PBEsol gives rock-salt CdS (#225) (+4.5% (001) biaxial strain) a lowest optical-branch frequency at the BZ center (negative for an imaginary mode) of -32.74 cm-1.
PBEsol predicts that cubic HgF$_2$ (2.5 GPa) has a lowest optical-branch frequency at the BZ center (negative for an imaginary mode) of 208.0 cm-1.
LDA gives a two-dimensional crystal of SnPtSe$_4$ a lowest optical-branch frequency at the BZ center (negative for an imaginary mode) of 79.75 cm-1.
MACE-MPA-0 (machine-learned potential) gives tetragonal ZrMoN$_2$ (#123) a lowest optical-branch frequency at the BZ center (negative for an imaginary mode) of -114.4 cm-1.
PBE gives GaVC₂ (R3m, no. 160) a lowest optical-branch frequency at the BZ center (negative for an imaginary mode) of 154.5 cm-1.
SevenNet-l3i5 (machine-learned potential) gives orthorhombic TiNiIn (#38) a lowest optical-branch frequency at the BZ center (negative for an imaginary mode) of -60.10 cm-1.
PET-OMAD-S (machine-learned potential) gives tetragonal SnScSbS$_4$ (#119) a lowest optical-branch frequency at the BZ center (negative for an imaginary mode) of -63.30 cm-1.
PET-OMat-S (machine-learned potential) predicts that cubic AgSn$_2$ (#225) (constrained to the IrSn$_2$ lattice) has a lowest optical-branch frequency at the BZ center (negative for an imaginary mode) of 120.6 cm-1.
PET-OMat-S (machine-learned potential) gives rhombohedral Al$_2$TeS (#166) a lowest optical-branch frequency at the BZ center (negative for an imaginary mode) of 89.09 cm-1.
PBEsol predicts that a two-dimensional crystal of GeSSe (constrained to the SnSSe lattice) has a lowest optical-branch frequency at the BZ center (negative for an imaginary mode) of 128.4 cm-1.
PBE predicts that AuAgCd2 (Fm-3m) has a lowest optical-branch frequency at the BZ center (negative for an imaginary mode) of 74.36 cm-1.
PBEsol predicts that tetragonal Si$_2$CGe (#122) has a lowest optical-branch frequency at the BZ center (negative for an imaginary mode) of 146.5 cm-1.